Simulation summary

formula & symmetry & system & functional & result \\
\hline
Cs$_2$ZnSe$_2$ & Ibam, #72 & - & r2SCAN+rVV10 & magnitude of the Zn quadrupole coupling constant 4.16 MHz; position of the highest-frequency peak in the zinc NQR spectrum 1.18 MHz; electric field gradient V$_{zz}$ at Se -12.9 ×10²¹ V/m²; selenium electric field gradient (EFG) asymmetry parameter 0.26 \\
Sc4CoIr2Zn & R-3m & - & r²SCAN & elastic stiffness constant C$_{11}$ 212 GPa; elastic stiffness constant C$_{12}$ 94.2 GPa; elastic stiffness constant C$_{13}$ 84.0 GPa; elastic stiffness constant C$_{33}$ 227 GPa; elastic stiffness constant C$_{44}$ 55.1 GPa; elastic stiffness constant C$_{14}$ -11.3 GPa \\
LiGeF$_5$ & C2/c, #15 & - & r2SCAN shifted to the HSE06 gap & direct optical absorption onset E$_{onset}$ at 1 μm⁻¹ 8.67 eV; theoretical E$_{onset}$ − E$_g$ 0.56 eV; direct optical absorption onset E$_{onset}$ at 10 μm⁻¹ 9.02 eV; optical absorption coefficient for vertical transitions at a wavelength of 589 nm 0.00 per μm; limiting efficiency of a 0.5-micrometre-thick solar cell based on the direct absorption spectrum 0.0 % \\
Ta$_{14}$NbRu & Cmmm, #65 & - & r²SCAN & shortest Ta–Ru bond length 2.77 Å; shortest Ta–Nb bond length 2.79 Å; shortest Ta–Ta bond length 2.82 Å \\
Fe3Rh4In & P4/mmm & - & r²SCAN & shortest Fe–Rh bond length 2.59 Å; shortest Rh–In bond length 2.70 Å \\
C$_{24}$H$_8$ & Cmc2$_1$, #36 & - & r2SCAN+rVV10 & electron effective mass along c 5.5 m_e; electron effective mass along [100] 7.5 m_e; m$_e$* along b 9.9 m_e \\
C17H14CuN5S & P-1 & - & r2SCAN+rVV10 & elastic stiffness constant C$_{45}$ 0.8 GPa; elastic stiffness constant C$_{46}$ 2.6 GPa; elastic stiffness constant C$_{56}$ 0.8 GPa \\
BaAu$_2$F$_{12}$ & P$\bar{4}$3m, #215 & - & r²SCAN & density 4.66 g/cc \\
Sr2BiGaS5 & Cmc21 & - & r2SCAN+rVV10 & theoretical VBM–CBM gap 1.78 eV \\
Rb$_2$SrNpTe$_4$ & P2/m, #10 & - & r2SCAN+rVV10 & electric field gradient V$_{zz}$ at Sr 1.79 ×10²¹ V/m²; strontium electric field gradient (EFG) asymmetry parameter 0.61; magnitude of the Sr quadrupole coupling constant 13.2 MHz; position of the highest-frequency peak in the strontium NQR spectrum 2.14 MHz \\
K$_3$BiCd$_2$O$_6$ & C2/m, #12 & - & r²SCAN & heat of formation -1.43 eV/atom \\
CaY$_5$Ru$_4$ & P4/mmm, #123 & Mössbauer signal from 99Ru nuclei & r²SCAN & average Mössbauer isomer shift (IS) referenced to ruthenium metal -0.16 mm/s \\